First-principles data

## LiMg in Amm2, neutral Li vacancy, under -1.5% of biaxial strain in the (10-10) plane, 32-atom cell
GGA-PBE results
avg. 1NN radial relaxation around the defect (+ outward, − inward): -0.009 Å
largest host-atom relaxation distance: 0.063 Å

## Ta-V compound Ta2V in I4/mmm, neutral vacancy on the Ta sublattice (v_{Ta}), simulation box of 27 atoms
GGA-PBEsol results
avg. 1NN radial relaxation around the defect (+ outward, − inward): 0.004 Å
largest host-atom relaxation distance: 0.148 Å

## Si2P2O in Cmc2_1, neutral vacancy on the P sublattice (VP), simulation box of 30 atoms
GGA-PBE results
avg. 1NN radial relaxation around the defect (+ outward, − inward): -0.355 Å
largest host-atom relaxation distance: 0.724 Å

## Ti2SO in Imm2, neutral vacancy on the O sublattice (VO), simulation box of 32 atoms
GGA-PBEsol results
avg. 1NN radial relaxation around the defect (+ outward, − inward): 0.078 Å
largest host-atom relaxation distance: 0.117 Å

## Ni in Fm-3m, neutral Ni vacancy, 27-atom cell
GGA-PBE results
avg. 1NN radial relaxation around the defect (+ outward, − inward): -0.028 Å
largest host-atom relaxation distance: 0.028 Å

## LiAlSe2 in R-3m, neutral Al vacancy, 28-atom cell
DFT-LDA results
avg. 1NN radial relaxation around the defect (+ outward, − inward): 0.080 Å
largest host-atom relaxation distance: 0.081 Å

## Mg5Zn2O7 (magnesium zinc oxide) in P-1, neutral vacancy on the Zn sublattice (VZn), simulation box of 28 atoms
GGA-PBE results
avg. 1NN radial relaxation around the defect (+ outward, − inward): 0.118 Å
largest host-atom relaxation distance: 0.157 Å

## ordered Ga0.5Al0.5As in P1, neutral antisite As on the Ga sublattice (AsGa) (site 3 of 3), simulation box of 24 atoms
DFT-LDA results
avg. 1NN radial relaxation around the defect (+ outward, − inward): 0.119 Å
largest host-atom relaxation distance: 0.153 Å

## GaAl4Sb5 in Cm, neutral Sb-on-Ga antisite, 50-atom cell
r²SCAN results
avg. 1NN radial relaxation around the defect (+ outward, − inward): 0.283 Å
largest host-atom relaxation distance: 0.295 Å

## Ga5AlN3P3 in P3m1, neutral Ga-on-Al antisite, 48-atom cell
GGA-PBEsol results
avg. 1NN radial relaxation around the defect (+ outward, − inward): 0.052 Å
largest host-atom relaxation distance: 0.053 Å

## GeSi2N4 in P2_1/m, neutral vacancy on the N sublattice (VN) (site 3 of 4), simulation box of 28 atoms
GGA-PBE results
avg. 1NN radial relaxation around the defect (+ outward, − inward): -0.067 Å
largest host-atom relaxation distance: 0.225 Å

## InYAl2N4 (indium yttrium aluminum nitride) in P-42m, neutral vacancy on the Y sublattice (VY), simulation box of 32 atoms
GGA-PBE results
avg. 1NN radial relaxation around the defect (+ outward, − inward): 0.086 Å
largest host-atom relaxation distance: 0.141 Å

## Fe-Ir-Mn compound FeIrMn2 in Fm-3m, neutral vacancy on the Ir sublattice (VIr), simulation box of 32 atoms
GGA-PBE results
avg. 1NN radial relaxation around the defect (+ outward, − inward): -0.149 Å
largest host-atom relaxation distance: 0.149 Å

## ordered Hf0.5Zr0.5GeO4 in I-4, neutral vacancy on the Ge sublattice (VGe) (site 2 of 2), simulation box of 24 atoms
GGA-PBE results
avg. 1NN radial relaxation around the defect (+ outward, − inward): 0.244 Å
largest host-atom relaxation distance: 0.250 Å

## Ag2AlGaS4 in I-4, neutral Ga vacancy, 32-atom cell
r²SCAN results
avg. 1NN radial relaxation around the defect (+ outward, − inward): -0.009 Å
largest host-atom relaxation distance: 0.267 Å

## LaYAlGaO6 in R3, neutral vacancy on the Ga sublattice (VGa), simulation box of 40 atoms
GGA-PBE results
avg. 1NN radial relaxation around the defect (+ outward, − inward): 0.121 Å
largest host-atom relaxation distance: 0.318 Å

## CuGaI4 (copper gallium iodide) in I-4, neutral vacancy on the Ga sublattice (VGa), simulation box of 30 atoms
GGA-PBEsol results
avg. 1NN radial relaxation around the defect (+ outward, − inward): -0.369 Å
largest host-atom relaxation distance: 0.601 Å

## 1T-PtSe2, neutral vacancy on the Se sublattice (VSe), biaxially strained by -2% in the (0001) plane, cell of 27 atoms
PBE+D3(BJ) results
avg. 1NN radial relaxation around the defect (+ outward, − inward): -0.006 Å
largest host-atom relaxation distance: 0.086 Å

## delta′-NbN in P63/mmc, neutral N vacancy, 36-atom cell
GGA-PBEsol results
avg. 1NN radial relaxation around the defect (+ outward, − inward): 0.003 Å
largest host-atom relaxation distance: 0.031 Å

## zinc-blende InP in F-43m, neutral P vacancy, 32-atom cell
GGA-PBE results
avg. 1NN radial relaxation around the defect (+ outward, − inward): -0.213 Å
largest host-atom relaxation distance: 0.213 Å

## AuSn2 in Pbca, neutral Sn vacancy (site 1 of 2), 24-atom cell
GGA-PBEsol results
avg. 1NN radial relaxation around the defect (+ outward, − inward): -0.114 Å
largest host-atom relaxation distance: 1.127 Å

## Mg14SnSb (magnesium tin antimonide) in Amm2, neutral antisite Sb on the Mg sublattice (SbMg) (site 4 of 7), simulation box of 32 atoms
GGA-PBEsol results
avg. 1NN radial relaxation around the defect (+ outward, − inward): -0.003 Å
largest host-atom relaxation distance: 0.064 Å

## ordered Ga0.5Al0.5P in P-4m2, neutral vacancy on the P sublattice (VP) (next to 4 Al), simulation box of 32 atoms
DFT-LDA results
avg. 1NN radial relaxation around the defect (+ outward, − inward): -0.212 Å
largest host-atom relaxation distance: 0.224 Å

## Sr-Ag compound SrAg2 in Imma, neutral vacancy on the Ag sublattice (VAg), simulation box of 24 atoms
GGA-PBEsol results
avg. 1NN radial relaxation around the defect (+ outward, − inward): 0.000 Å
largest host-atom relaxation distance: 0.105 Å

## Sc-Ir-Cu-Al compound Sc4IrCuAl2 in R-3m, neutral vacancy on the Sc sublattice (VSc) (next to 4 Al, 3 Cu and 1 Ir), +0.5% biaxial strain in the (0001) plane (cubic {111}), 32-atom supercell
GGA-PBE results
avg. 1NN radial relaxation around the defect (+ outward, − inward): -0.576 Å
largest host-atom relaxation distance: 1.004 Å

## ordered Sn0.25Si0.75O2 in C2/m, neutral vacancy on the O sublattice (VO) (next to 2 Si and 1 Sn), simulation box of 48 atoms
r²SCAN results
avg. 1NN radial relaxation around the defect (+ outward, − inward): -0.060 Å
largest host-atom relaxation distance: 0.434 Å

## cuprite Cu2O, neutral vacancy on the Cu sublattice (VCu), simulation box of 24 atoms
GGA-PBEsol results
avg. 1NN radial relaxation around the defect (+ outward, − inward): -0.164 Å
largest host-atom relaxation distance: 0.164 Å

## In2CN in R-3m, neutral vacancy on the N sublattice (VN), simulation box of 28 atoms
GGA-PBE results
avg. 1NN radial relaxation around the defect (+ outward, − inward): 0.138 Å
largest host-atom relaxation distance: 0.138 Å

## LaYTa2O8 (lanthanum yttrium tantalum oxide) in C2, neutral vacancy on the Ta sublattice (VTa) (site 1 of 2), simulation box of 24 atoms
r²SCAN results
avg. 1NN radial relaxation around the defect (+ outward, − inward): -0.504 Å
largest host-atom relaxation distance: 1.839 Å

## Ti3GeO8 in P2/m, neutral O vacancy (site 4 of 4), 48-atom cell
GGA-PBE results
avg. 1NN radial relaxation around the defect (+ outward, − inward): 0.270 Å
largest host-atom relaxation distance: 0.272 Å

## GaN in R-3m, neutral N vacancy, 28-atom cell
GGA-PBEsol results
avg. 1NN radial relaxation around the defect (+ outward, − inward): -0.247 Å
largest host-atom relaxation distance: 0.247 Å

## SiGe2 in P3m1, neutral vacancy on the Ge sublattice (VGe) (site 8 of 8), simulation box of 36 atoms
r²SCAN results
avg. 1NN radial relaxation around the defect (+ outward, − inward): -0.353 Å
largest host-atom relaxation distance: 0.395 Å